Computed values

## gaseous Mo(MeCp)(CO)(NO), name: carbonyl(methylcyclopentadienyl)(nitrosyl)molybdenum
binary-encounter-Bethe (BEB) theory on G0W0 levels//ωB97X-D3(BJ) results
remark: not checked against measurements
total electron-impact ionization cross section at 8 eV: 0.218 Å²
total electron-impact ionization cross section at 10 eV: 1.40 Å²
total electron-impact ionization cross section at 12 eV: 2.96 Å²
total electron-impact ionization cross section at 15 eV: 5.50 Å²
total electron-impact ionization cross section at 20 eV: 11.1 Å²
total electron-impact ionization cross section at 30 eV: 19.3 Å²